Relaxed structures from a DFT study of these cases:
- an N vacancy with added H near the interface of SiO2 on the polar faces of GaN
- an N vacancy near the interface of SiO2 on the polar faces of GaN

They can include metastable forms and reference structures, such as a clean host or a free molecule. Learned potentials proposed many of the starting structures, and made any amorphous part.

A periodic cell (Ga79H7N74O73Si33), relaxed in r2SCAN:
266
Lattice="11.4786 0 0 -0.4415 11.4701 0 0.483 -0.349 25.1699" pbc="T T T"
N 2.332 8.874 0.42
N 8.488 7.23 0.493
N 4.621 11.142 0.597
N 9.408 4.208 0.681
N 6.279 4.91 0.732
N 3.257 5.759 0.709
N 0.148 6.51 0.698
N 5.437 8.034 0.683
N 1.924 0.497 0.835
N 1.048 3.495 0.822
N 10.74 9.596 0.808
N 7.744 10.379 0.827
N 10.341 1.215 0.883
N 7.215 1.955 0.886
N 4.151 2.755 0.959
Ga 1.913 7.089 1.243
Ga 10.283 7.766 1.229
Ga 4.102 9.376 1.208
Ga 3.753 0.918 1.342
Ga 11.156 4.763 1.325
Ga 8.043 5.462 1.251
Ga 7.225 8.573 1.315
Ga 1.062 10.123 1.295
Ga 6.785 0.142 1.377
Ga 8.999 2.455 1.41
Ga 2.797 4.022 1.425
Ga 5.031 6.226 1.375
Ga 0.59 1.734 1.476
Ga 5.914 3.227 1.532
Ga 9.476 10.918 1.47
N 8.096 5.528 3.24
N 1.939 7.078 3.223
N 10.286 7.81 3.222
N 4.123 9.349 3.212
N 6.779 0.153 3.339
N 3.717 0.934 3.324
N 11.189 4.749 3.278
N 5.028 6.278 3.322
N 7.217 8.561 3.271
N 1.06 10.108 3.256
N 0.608 1.708 3.396
N 8.97 2.461 3.361
N 5.907 3.244 3.448
N 2.803 4.007 3.357
N 9.434 10.877 3.394
Ga 1.947 0.419 3.939
Ga 9.417 4.264 3.913
Ga 3.249 5.8 3.939
Ga 0.162 6.548 3.853
Ga 8.542 7.288 3.919
Ga 5.441 8.077 3.922
Ga 2.378 8.845 3.911
Ga 10.776 9.587 3.901
Ga 10.311 1.202 3.994
Ga 7.212 1.934 4.008
Ga 4.125 2.723 4.007
Ga 1.034 3.503 3.972
Ga 6.374 5.042 4.02
Ga 7.655 10.34 3.962
Ga 4.571 11.113 3.953
N 9.449 4.243 5.841
N 0.177 6.545 5.821
N 1.936 0.432 5.891
N 10.304 1.189 5.94
N 7.184 1.95 5.949
N 1.042 3.484 5.902
N 3.256 5.791 5.885
N 8.566 7.31 5.89
N 5.446 8.072 5.898
N 2.375 8.855 5.876
N 10.788 9.623 5.85
N 7.644 10.334 5.924
N 4.567 11.123 5.919
N 4.132 2.747 5.961
N 6.404 5.069 5.995
Ga 10.351 7.841 6.417
Ga 3.688 0.945 6.546
Ga 0.612 1.7 6.533
Ga 8.959 2.481 6.499
Ga 11.2 4.76 6.487
Ga 1.932 7.066 6.496
Ga 1.058 10.134 6.53
Ga 9.424 10.852 6.507
Ga 6.774 0.158 6.573
Ga 5.907 3.288 6.6
Ga 2.782 4.025 6.553
Ga 5.003 6.293 6.593
Ga 7.215 8.542 6.57
Ga 4.133 9.343 6.559
Ga 8.225 5.525 6.666
N 8.896 2.525 8.425
N 11.178 4.754 8.432
N 1.874 7.092 8.434
N 10.439 7.939 8.375
N 6.769 0.16 8.535
N 3.662 0.962 8.498
N 0.587 1.687 8.486
N 2.708 4.031 8.491
N 4.837 6.313 8.541
N 7.171 8.492 8.544
N 4.096 9.366 8.536
N 1.051 10.17 8.503
N 9.399 10.86 8.458
N 5.862 3.334 8.563
H 9.459 7.774 8.586
Ga 10.235 1.238 8.98
Ga 9.332 4.359 8.963
Ga 0.145 6.531 9.017
Ga 4.054 2.781 9.089
Ga 2.307 8.838 9.131
Ga 10.786 9.704 9.132
Ga 4.538 11.171 9.128
Ga 1.922 0.459 9.203
Ga 7.156 2.001 9.151
Ga 0.966 3.468 9.155
Ga 3.115 5.8 9.199
Ga 5.357 8.051 9.213
Ga 7.663 10.309 9.161
Ga 7.767 6.782 9.394
Ga 6.091 5.085 9.46
N 10.175 1.232 10.855
N 9.249 4.268 10.93
N 0.076 6.559 10.914
N 3.937 2.778 10.97
N 7.074 1.977 11.102
N 0.85 3.437 11.133
N 3.11 5.795 11.132
N 2.301 8.821 11.076
N 10.748 9.595 11.138
N 7.691 10.367 11.109
N 4.487 11.167 11.109
N 8.407 7.255 11.241
N 1.887 0.433 11.259
N 5.396 8.059 11.255
Ga 10.21 7.773 11.384
N 6.077 4.932 11.485
Ga 4.052 9.366 11.498
Ga 8.875 2.474 11.63
Ga 11.018 4.8 11.586
Ga 9.472 10.968 11.643
Ga 6.755 0.173 11.695
Ga 3.695 1.062 11.746
Ga 0.388 1.602 11.657
Ga 5.647 3.1 11.828
Ga 2.634 4.006 11.799
Ga 1.778 7.035 11.824
Ga 7.937 5.407 11.856
Ga 7.178 8.64 11.912
Ga 1.049 10.076 11.901
Ga 4.786 6.282 12.054
O 10.932 0.315 13.136
O 4.809 1.999 13.237
H 2.627 3.915 13.322
O 10.958 5.38 13.297
H 1.587 7.037 13.33
O 6.614 -0.131 13.441
O 9.007 2.06 13.405
O 8.32 5.11 13.569
O 1.441 9.787 13.639
O 7.34 8.954 13.693
O 4.7 6.422 13.864
Si 9.825 0.939 14.229
Si 9.727 5.34 14.315
Si 7.037 10.384 14.402
O 8.467 11.148 14.706
Si 4.905 2.402 14.838
O 6.044 3.577 14.889
Si 2.329 9.512 14.945
O 3.544 10.604 14.912
O 3.03 8.059 15.016
Si 3.833 6.67 15.203
O 9.654 6.736 15.179
O 3.449 2.906 15.317
O 9.939 4.162 15.377
O 2.733 5.467 15.382
O 10.607 1.597 15.476
O 6.083 10.257 15.72
O 5.361 1.181 15.777
O 0.92 3.466 15.812
Si 2.441 3.99 15.977
O 7.381 5.769 16.002
Si 4.692 11.055 15.974
Si 10.857 3.078 16.104
Si 6.779 4.25 16.183
O 1.476 9.691 16.288
Si 8.566 6.858 16.367
O 4.724 6.768 16.594
O 8.224 8.441 16.608
O 7.844 3.197 16.792
O 10.459 9.879 16.864
O 5.603 4.416 17.293
Si 0.458 9.627 17.51
Si 8.987 9.589 17.48
O 4.143 10.76 17.465
O 2.686 4.034 17.55
O 10.327 3.074 17.652
O 8.047 10.896 17.695
O 9.133 6.383 17.816
Si 5.26 5.895 17.878
Si 8.76 3.088 18.137
O 0.537 8.188 18.281
O 0.865 10.818 18.549
O 6.615 6.391 18.669
O 8.441 1.733 18.936
Si 2.742 4.825 18.937
Si 4.78 -0.204 18.993
Si 7.921 0.214 19.016
O 4.08 5.75 18.974
Si 8.151 5.923 19.03
O 9.352 9.132 19.001
O 6.332 0.179 19.137
O 8.349 4.314 19.127
O 1.449 5.783 19.115
O 3.925 1.157 19.24
Si 0.989 7.273 19.547
O 2.808 3.631 20.006
O 3.914 10.051 19.994
Si 1.128 -0.172 20.093
O 2.276 7.968 20.233
Si 3.094 2.075 20.302
Si 9.389 10.053 20.347
O 1.636 1.337 20.382
O 8.616 6.598 20.418
O 8.052 10.95 20.351
O 10.604 11.115 20.457
O 11.241 7.09 20.61
Si 2.804 9.327 20.931
O 1.545 10.336 21.064
Si 9.785 7.327 21.266
O 9.511 8.912 21.467
O 4.003 2.186 21.633
O 5.367 0.037 22.326
O 3.249 8.918 22.446
Si 4.869 1.486 22.784
O 9.676 6.734 22.798
O 5.753 8.973 23.405
O 6.09 2.246 23.545
O 4.944 4.47 23.499
O 11.097 4.6 23.526
O 1.128 7.675 23.506
O 9.808 2.241 23.598
O 8.392 4.425 23.617
O 2.356 5.064 23.552
O 7 6.574 23.645
O 1.152 1.205 23.714
O 7.818 -0.233 23.785
O 4.309 6.919 23.789
O 8.354 8.647 23.81
Si 2.31 8.716 23.769
Ga 5.631 10.714 23.77
O 9.942 10.664 23.807
O 3.731 1.072 23.936
Ga 0.788 5.918 23.905
Si 8.557 7.061 23.92
O 1.688 10.225 23.865
Si 9.821 3.781 24.026
Ga 6.634 4.014 23.951
Ga 10.886 0.906 24.077
Si 3.809 5.394 24.081
Si 5.764 7.571 24.08
Si 2.35 0.306 24.245
Si 8.474 10.182 24.223
H 7.653 1.577 25.03
H 1.549 3.091 24.968
H 11.167 9.368 24.961
H 4.719 2.429 25.113

A periodic cell (Ga79H7N74O73Si33), relaxed in r2SCAN:
266
Lattice="11.4786 0 0 -0.4415 11.4701 0 0.483 -0.349 25.1699" pbc="T T T"
N 2.292 8.858 0.421
N 8.452 7.205 0.493
N 4.59 11.119 0.585
N 9.375 4.186 0.681
N 6.236 4.89 0.724
N 3.205 5.744 0.688
N 0.105 6.491 0.691
N 5.406 8.025 0.663
N 1.886 0.467 0.834
N 1.009 3.473 0.82
N 10.702 9.564 0.819
N 7.717 10.35 0.829
N 10.311 1.186 0.885
N 7.192 1.923 0.862
N 4.098 2.728 0.934
Ga 8.006 5.436 1.239
Ga 1.865 7.073 1.243
Ga 10.24 7.737 1.245
Ga 4.064 9.357 1.2
Ga 3.715 0.889 1.332
Ga 11.124 4.747 1.327
Ga 4.978 6.219 1.332
Ga 7.194 8.545 1.319
Ga 1.019 10.098 1.309
Ga 6.755 0.113 1.367
Ga 8.97 2.429 1.403
Ga 2.76 4.006 1.412
Ga 0.559 1.71 1.475
Ga 5.871 3.18 1.476
Ga 9.448 10.89 1.481
N 8.043 5.491 3.239
N 1.881 7.065 3.227
N 10.229 7.776 3.242
N 4.083 9.333 3.205
N 6.75 0.127 3.329
N 3.677 0.905 3.314
N 2.775 3.991 3.345
N 11.162 4.737 3.28
N 4.955 6.281 3.27
N 7.187 8.528 3.281
N 1.009 10.079 3.273
N 0.582 1.685 3.394
N 8.947 2.434 3.351
N 5.862 3.186 3.39
N 9.41 10.845 3.406
Ga 1.912 0.388 3.946
Ga 9.389 4.238 3.904
Ga 6.271 4.999 3.87
Ga 3.192 5.792 3.926
Ga 0.109 6.535 3.889
Ga 5.4 8.062 3.91
Ga 2.341 8.828 3.919
Ga 10.73 9.54 3.941
Ga 4.541 11.095 3.947
Ga 10.287 1.175 3.995
Ga 7.189 1.912 3.985
Ga 4.089 2.691 3.988
Ga 1.009 3.48 3.961
Ga 8.495 7.239 3.953
Ga 7.627 10.316 3.963
N 9.497 4.194 5.814
N 6.119 5.032 5.827
N 1.916 0.397 5.898
N 10.301 1.157 5.938
N 7.187 1.949 5.926
N 4.124 2.725 5.944
N 1.064 3.443 5.89
N 3.171 5.796 5.875
N 0.109 6.545 5.868
N 8.497 7.231 5.939
N 5.409 8.075 5.885
N 2.345 8.846 5.883
N 10.741 9.566 5.903
N 7.623 10.321 5.919
N 4.551 11.121 5.912
H 6.984 5.529 6.02
Ga 0.607 1.672 6.54
Ga 8.968 2.456 6.496
Ga 2.789 4.01 6.547
Ga 11.271 4.717 6.498
Ga 1.87 7.072 6.52
Ga 9.399 10.835 6.528
Ga 6.759 0.157 6.567
Ga 3.666 0.931 6.551
Ga 5.895 3.247 6.589
Ga 4.875 6.343 6.588
Ga 10.269 7.826 6.579
Ga 7.173 8.543 6.589
Ga 4.102 9.352 6.568
Ga 1.02 10.107 6.559
Ga 8.704 5.534 6.96
N 8.937 2.474 8.421
N 6.754 0.215 8.524
N 3.66 0.979 8.501
N 0.614 1.682 8.49
N 5.928 3.4 8.528
N 2.757 4.046 8.479
N 11.252 4.727 8.452
N 4.899 6.353 8.53
N 1.862 7.087 8.456
N 7.129 8.625 8.541
N 4.081 9.384 8.541
N 0.989 10.126 8.527
N 9.402 10.85 8.472
N 10.138 7.772 8.55
Ga 10.277 1.203 8.996
Ga 9.441 4.249 9.007
Ga 7.176 2.036 9.142
Ga 4.116 2.817 9.072
Ga 0.105 6.547 9.054
Ga 2.299 8.837 9.147
Ga 4.538 11.191 9.129
Ga 1.919 0.432 9.212
Ga 1.037 3.454 9.172
Ga 3.164 5.815 9.2
Ga 5.393 8.094 9.217
Ga 10.701 9.582 9.151
Ga 7.647 10.39 9.169
Ga 8.205 7.164 9.303
Ga 6.319 5.246 9.365
N 10.214 1.257 10.87
N 3.992 2.818 10.948
N 9.314 4.291 10.932
N 0.122 6.575 10.96
N 7.113 2.02 11.093
N 0.908 3.444 11.144
N 3.163 5.82 11.124
N 2.331 8.841 11.091
N 7.71 10.421 11.121
N 4.518 11.199 11.11
N 5.433 8.101 11.249
N 10.778 9.62 11.17
N 1.929 0.453 11.268
N 8.467 7.345 11.3
N 6.167 5.012 11.39
Ga 10.275 7.804 11.466
Ga 4.082 9.396 11.494
Ga 8.911 2.503 11.644
Ga 11.085 4.811 11.612
Ga 6.777 0.223 11.708
Ga 3.74 1.107 11.74
Ga 0.429 1.616 11.674
Ga 9.501 10.993 11.657
Ga 5.703 3.178 11.774
Ga 2.691 4.035 11.794
Ga 8.005 5.49 11.806
Ga 1.832 7.049 11.838
Ga 7.206 8.691 11.932
Ga 1.079 10.1 11.91
Ga 4.851 6.315 12.016
O 10.964 0.342 13.152
O 4.842 2.056 13.211
H 2.688 3.949 13.315
O 11.022 5.338 13.337
H 1.653 7.033 13.345
O 9.039 2.088 13.415
O 6.635 -0.055 13.458
O 8.369 5.134 13.521
O 7.321 9.009 13.713
O 1.443 9.79 13.652
O 4.744 6.398 13.836
Si 9.855 0.966 14.24
Si 9.753 5.339 14.31
Si 7.043 10.444 14.416
O 8.487 11.183 14.718
Si 4.916 2.441 14.816
O 6.069 3.602 14.882
Si 2.357 9.518 14.94
O 3.539 10.646 14.92
O 3.117 8.093 14.966
Si 3.881 6.683 15.171
O 9.683 6.742 15.17
O 3.457 2.95 15.288
O 9.921 4.17 15.393
O 2.752 5.509 15.372
O 10.639 1.62 15.487
O 6.089 10.316 15.734
O 5.346 1.224 15.774
O 0.925 3.519 15.811
Si 2.454 4.031 15.961
O 7.416 5.766 15.993
Si 4.688 11.099 15.979
Si 10.869 3.105 16.112
Si 6.803 4.254 16.183
O 1.51 9.633 16.296
Si 8.596 6.858 16.36
O 4.765 6.78 16.568
O 8.247 8.44 16.605
O 7.852 3.188 16.799
O 10.485 9.871 16.865
O 5.625 4.429 17.291
O 2.709 4.062 17.533
Si 0.482 9.61 17.511
Si 9.01 9.586 17.479
O 4.141 10.788 17.469
O 10.341 3.09 17.661
O 8.077 10.897 17.697
O 9.159 6.382 17.812
Si 5.284 5.912 17.861
Si 8.772 3.09 18.141
O 0.54 8.181 18.301
O 0.894 10.811 18.538
O 6.637 6.408 18.655
O 8.458 1.734 18.943
Si 2.77 4.842 18.925
Si 4.799 -0.205 19.002
Si 7.944 0.211 19.017
O 4.099 5.779 18.954
Si 8.167 5.929 19.022
O 9.367 9.123 19.001
O 6.355 0.167 19.135
O 8.355 4.318 19.126
O 1.471 5.787 19.128
O 3.952 1.157 19.265
Si 0.997 7.27 19.566
O 2.848 3.643 19.988
O 3.933 10.041 19.996
Si 1.143 -0.16 20.074
O 1.63 1.361 20.341
Si 3.097 2.084 20.296
O 2.271 7.981 20.258
Si 9.408 10.045 20.345
O 8.623 6.6 20.415
O 8.072 10.946 20.353
O 10.624 11.107 20.443
O 11.249 7.07 20.627
Si 2.812 9.342 20.941
O 1.575 10.378 21.063
Si 9.79 7.32 21.272
O 9.53 8.908 21.471
O 3.963 2.183 21.656
O 5.362 0.03 22.306
O 3.23 8.936 22.467
Si 4.839 1.463 22.783
O 9.662 6.72 22.803
O 5.739 8.953 23.372
O 4.909 4.46 23.487
O 11.066 4.571 23.524
O 2.318 5.052 23.525
O 1.102 7.652 23.494
O 6.049 2.231 23.555
O 9.773 2.215 23.603
O 8.361 4.404 23.615
O 6.974 6.554 23.635
O 1.123 1.194 23.717
O 7.792 -0.257 23.79
O 4.28 6.907 23.776
O 8.328 8.625 23.805
Si 2.269 8.704 23.77
O 9.916 10.64 23.809
Ga 5.604 10.69 23.753
O 3.704 1.01 23.926
Ga 6.598 4.002 23.936
Ga 0.749 5.899 23.897
Si 8.531 7.04 23.916
O 1.615 10.198 23.868
Si 9.789 3.756 24.024
Ga 10.857 0.882 24.079
Si 3.768 5.383 24.059
Si 5.738 7.557 24.06
Si 2.309 0.275 24.242
Si 8.449 10.158 24.225
H 7.648 1.531 25.006
H 1.505 3.066 24.967
H 11.132 9.333 24.972
H 4.649 2.399 25.088

A periodic cell (Ga79H7N74O73Si33, charge +1, net moment 1 μB), relaxed in HSE06:
266
Lattice="11.4786 0 0 -0.4415 11.4701 0 0.483 -0.349 25.1699" pbc="T T T"
N 2.317 8.848 0.446
N 8.471 7.203 0.51
N 4.604 11.114 0.615
N 9.398 4.181 0.705
N 3.238 5.733 0.721
N 0.136 6.483 0.715
N 5.422 8.012 0.695
N 1.031 3.463 0.846
N 6.26 4.881 0.752
N 10.723 9.562 0.828
N 1.905 0.458 0.857
N 10.329 1.182 0.905
N 7.202 1.923 0.898
N 7.731 10.353 0.858
N 4.124 2.719 0.973
Ga 8.027 5.431 1.248
Ga 10.269 7.734 1.24
Ga 4.084 9.349 1.218
Ga 11.148 4.738 1.338
Ga 1.896 7.064 1.26
Ga 7.208 8.547 1.316
Ga 1.042 10.087 1.314
Ga 6.767 0.111 1.386
Ga 3.732 0.882 1.355
Ga 8.986 2.419 1.412
Ga 2.781 3.995 1.433
Ga 5.01 6.204 1.368
Ga 0.577 1.701 1.491
Ga 5.891 3.185 1.522
Ga 9.468 10.885 1.49
N 10.265 7.772 3.238
N 4.101 9.316 3.226
N 3.69 0.891 3.341
N 11.179 4.721 3.298
N 8.076 5.489 3.255
N 4.998 6.256 3.317
N 1.911 7.045 3.252
N 7.197 8.534 3.278
N 1.031 10.067 3.284
N 6.759 0.118 3.352
N 0.595 1.673 3.417
N 8.96 2.415 3.368
N 5.88 3.191 3.441
N 2.786 3.977 3.371
N 9.428 10.834 3.418
Ga 9.412 4.213 3.887
Ga 3.226 5.77 3.944
Ga 0.133 6.521 3.887
Ga 8.521 7.266 3.901
Ga 5.421 8.05 3.917
Ga 2.358 8.815 3.926
Ga 10.754 9.534 3.941
Ga 1.923 0.373 3.958
Ga 10.302 1.158 4.006
Ga 7.199 1.897 3.999
Ga 4.098 2.678 4.003
Ga 1.021 3.467 3.981
Ga 6.324 4.995 3.956
Ga 7.644 10.313 3.963
Ga 4.551 11.077 3.958
N 9.436 4.188 5.831
N 1.905 0.374 5.918
N 7.178 1.916 5.945
N 1.024 3.45 5.918
N 6.335 5.006 5.936
N 3.243 5.762 5.899
N 0.131 6.519 5.873
N 8.512 7.27 5.889
N 5.429 8.047 5.899
N 2.356 8.824 5.894
N 10.75 9.539 5.905
N 7.637 10.313 5.928
N 4.55 11.087 5.928
N 10.3 1.142 5.961
N 4.101 2.697 5.963
Ga 8.135 5.459 6.386
Ga 0.606 1.664 6.55
Ga 8.954 2.426 6.496
Ga 11.182 4.721 6.491
Ga 1.912 7.037 6.496
Ga 10.27 7.779 6.535
Ga 9.418 10.804 6.534
Ga 6.757 0.127 6.56
Ga 3.659 0.894 6.55
Ga 5.876 3.225 6.564
Ga 2.767 3.992 6.55
Ga 4.996 6.273 6.57
Ga 7.186 8.539 6.558
Ga 4.113 9.311 6.57
Ga 1.018 10.075 6.567
H 8.422 5.277 8.094
N 8.914 2.443 8.432
N 11.163 4.712 8.444
N 1.899 7.053 8.429
N 6.753 0.16 8.523
N 3.641 0.914 8.506
N 0.603 1.666 8.511
N 5.869 3.294 8.526
N 2.721 4.015 8.497
N 4.958 6.292 8.54
N 10.194 7.765 8.505
N 7.167 8.566 8.532
N 0.995 10.086 8.548
N 9.422 10.798 8.491
N 4.114 9.323 8.551
Ga 10.273 1.154 8.998
Ga 0.135 6.524 9
Ga 7.152 1.969 9.137
Ga 4.051 2.736 9.07
Ga 9.461 4.14 9.082
Ga 2.319 8.801 9.14
Ga 4.535 11.14 9.124
Ga 1.901 0.394 9.222
Ga 0.991 3.446 9.181
Ga 3.172 5.784 9.182
Ga 5.433 8.038 9.224
Ga 10.732 9.537 9.214
Ga 7.657 10.369 9.166
Ga 8.455 7.389 9.314
Ga 6.131 5.028 9.391
N 10.209 1.198 10.87
N 0.197 6.536 10.862
N 3.971 2.768 10.952
N 9.313 4.246 10.986
N 7.102 1.975 11.08
N 3.201 5.779 11.106
N 2.353 8.812 11.086
N 7.721 10.38 11.112
N 4.516 11.163 11.106
N 0.867 3.437 11.197
N 8.495 7.304 11.246
N 5.459 8.064 11.243
N 1.909 0.416 11.273
N 10.773 9.496 11.252
N 6.153 4.956 11.354
Ga 4.102 9.358 11.479
Ga 8.9 2.433 11.637
Ga 11.081 4.858 11.588
Ga 6.779 0.174 11.695
Ga 3.721 1.054 11.735
Ga 0.409 1.577 11.701
Ga 10.349 7.608 11.713
Ga 9.52 10.923 11.673
Ga 5.688 3.107 11.784
Ga 2.692 4.006 11.791
Ga 7.98 5.467 11.768
Ga 1.869 7.016 11.782
Ga 7.228 8.655 11.925
Ga 1.081 10.049 11.923
Ga 4.86 6.297 12.019
O 10.609 6.03 13.047
O 10.958 0.37 13.157
O 4.845 2.053 13.22
H 2.694 3.94 13.319
H 1.638 6.964 13.294
O 6.635 -0.121 13.436
O 8.975 2.056 13.402
O 8.192 5.25 13.539
O 7.377 8.985 13.7
O 1.476 9.793 13.66
O 4.755 6.427 13.827
Si 9.828 0.975 14.234
Si 9.588 5.571 14.249
Si 7.061 10.412 14.407
O 8.494 11.172 14.703
Si 4.926 2.435 14.829
O 6.032 3.638 14.884
O 10.142 4.271 14.995
O 3.093 8.078 14.958
Si 2.361 9.516 14.965
O 3.551 10.63 14.969
Si 3.885 6.689 15.165
O 9.575 6.842 15.247
O 3.477 2.926 15.33
O 2.787 5.489 15.334
O 10.582 1.701 15.455
O 0.966 3.511 15.721
O 6.107 10.292 15.718
O 5.392 1.212 15.753
Si 10.881 3.215 15.962
Si 2.474 4.031 15.958
O 7.342 5.845 16.012
Si 4.723 11.092 15.994
Si 6.754 4.32 16.172
O 1.498 9.631 16.307
Si 8.491 6.943 16.433
O 4.746 6.79 16.57
O 7.885 3.308 16.711
O 8.17 8.517 16.675
O 10.474 9.864 16.863
O 5.604 4.451 17.305
O 10.326 3.337 17.489
O 2.635 4.115 17.535
Si 0.467 9.604 17.521
Si 9.004 9.643 17.508
O 4.223 10.809 17.5
O 8.093 10.965 17.694
O 9.095 6.445 17.846
Si 5.251 5.934 17.877
Si 8.793 3.2 18.058
O 0.529 8.168 18.291
O 0.866 10.798 18.554
O 6.593 6.43 18.685
O 8.543 1.815 18.827
Si 2.739 4.86 18.945
Si 4.865 -0.18 19.034
Si 7.993 0.311 19.002
O 4.059 5.806 18.951
O 9.374 9.202 19.026
O 8.336 4.358 19.102
Si 8.123 5.965 19.057
O 6.406 0.264 19.16
O 1.449 5.799 19.207
O 3.978 1.154 19.293
Si 0.984 7.301 19.586
O 2.881 3.646 19.979
O 4.015 10.043 20.009
Si 1.178 -0.146 20.086
O 2.262 8.038 20.238
O 1.64 1.388 20.313
Si 3.115 2.09 20.304
O 8.141 11.084 20.346
O 8.597 6.624 20.442
Si 9.419 10.107 20.376
O 10.683 11.098 20.525
O 11.222 7.15 20.639
Si 2.863 9.364 20.938
O 1.671 10.446 21.061
Si 9.76 7.367 21.285
O 9.455 8.946 21.484
O 3.96 2.186 21.677
O 5.368 0.045 22.342
O 3.252 8.919 22.459
Si 4.841 1.477 22.807
O 9.655 6.751 22.808
O 5.735 8.956 23.422
O 4.949 4.495 23.499
O 11.074 4.596 23.55
O 1.147 7.639 23.52
O 6.045 2.245 23.581
O 9.804 2.226 23.627
O 2.35 5.031 23.569
O 1.14 1.172 23.748
O 8.382 4.414 23.653
O 6.981 6.557 23.662
O 7.8 -0.254 23.83
O 4.28 6.917 23.818
Si 2.316 8.689 23.779
O 9.92 10.638 23.844
Ga 5.615 10.697 23.778
Ga 0.789 5.891 23.918
Si 8.536 7.041 23.935
O 8.318 8.627 23.851
O 1.673 10.188 23.888
O 3.718 1.026 23.96
Si 9.811 3.765 24.047
Ga 6.62 4.003 23.958
Ga 10.873 0.879 24.092
Si 3.796 5.383 24.09
Si 5.747 7.554 24.092
Si 2.335 0.266 24.265
Si 8.455 10.159 24.257
H 7.645 1.536 25.044
H 1.532 3.053 24.994
H 11.152 9.339 24.984
H 4.69 2.384 25.128
